First-principles data

Crystal, Space group, Case, Theory, Remark, Result
CuAl₅, No. 164, -1.5% strain applied along the [0001] axis, PBEsol, doubtful, energy relative to the unstrained cell 2.270 meV/atom
In₅Ga₂PAs₆, No. 160, -, PBE+D3(BJ), -, volume 26.8 Å³/atom
Zr₃RuN₄, No. 187, -, PBE, -, volume 11.6 Å³/atom
ZnIn₂SiO₆, No. 87, -, HSE06, -, calculated smallest direct gap 2.389 eV
Zr2Rh4AlSb, R-3m, -, MACE-MPA-0 (machine-learned potential), without LO-TO splitting, top optical phonon 338 cm-1
Cs2HgF4, I4/mmm, at 2 GPa, PBE+D4, -, calculated smallest direct gap 3.478 eV
WMoS₄, No. 6, -, PBE+D3(BJ), -, hole mass (harmonic mean over directions) 0.669 m_e
CdZnSiTe₄, No. 5, -, PBEsol, -, lattice constant a 8.877 Å; lattice constant b 11.12 Å; lattice constant c 6.279 Å; density 5.428 g/cm³; mean distance to the nearest neighbour 2.585 Å
AlScO₃, No. 156, -, PBE+D3(BJ), -, lowest optical phonon at the zone centre (negative if imaginary) 133.3 cm⁻¹; mean electronic relative permittivity 3.922; long-wavelength refractive index (mean over directions) 1.980; birefringence (extraordinary less ordinary index) -0.174
HfZr2S6, P-3m1, -1.5% biaxial strain in the (0001) plane, rev-vdW-DF2, -, calculated band gap 0.00 eV
Mo4SSe3Te4, Pm, -0.8% uniaxial strain along [010], rev-vdW-DF2, -, volume 22.6 Å³/atom
LaMnGa₂, No. 123, -, MACE-MPA-0 (machine-learned potential), -, volume 20.2 Å³/atom
CoAg₂Al, No. 156, alternating spin-up and spin-down (101̄0) planes, PBEsol, -, density of states within about 0.4 eV of the Fermi level 0.754 states/eV per atom; largest spin moment on one atom 0.890 μB
NbSn₃S₈, No. 166, -, PBE, doubtful, density of states within about 0.4 eV of the Fermi level 0.303 states/eV per atom
Mn₃Al₂O₆, No. 8, -, PBE+U, -, largest spin moment on one atom 4.500 μB
Al₃PAs₂, No. 156, "(112̄0) biaxial strain, ε = +1.5%", PBEsol, doubtful, mean electron mass 0.33 m_e
CaMg₂Sb₂, No. 164, -, r²SCAN, -, calculated band gap 1.19 eV
In₂GaNAs₂, No. 44, "(010) biaxial strain, ε = +2.4%", LDA, -, "density of states within about 0.2 eV of the Fermi level 0.110 states/eV per atom; energy relative to the unstrained cell 10.34 meV/atom; mean in-plane stress, positive in tension 3.223 GPa"
AgNiZn, No. 189, -, LDA, -, density of states within about 0.2 eV of the Fermi level 0.426 states/eV per atom
Y₃Si₆N₁₁, No. 100, 12 GPa, LDA, -, calculated band gap 2.91 eV
KSn₂Cl₅, No. 140, 2 GPa, PBE, -, change in volume -11.63 %
NbZrO₄, No. 123, +1.2% strain applied along the [110] axis, PBE, -, "density of states within about 0.2 eV of the Fermi level 0.759 states/eV per atom; energy relative to the unstrained cell 2.120 meV/atom; uniaxial stress, positive in tension 5.109 GPa"
CsRbSnI₆, No. 216, "+2.25% strain along the [111] axis, no transverse cell relaxation", PBEsol+D3(BJ), -, "energy relative to the unstrained cell 1.884 meV/atom; uniaxial stress, positive in tension 0.686 GPa"
Pt₂Al, No. 194, -, SevenNet-l3i5 (machine-learned potential), without LO-TO splitting, top optical phonon 327 cm-1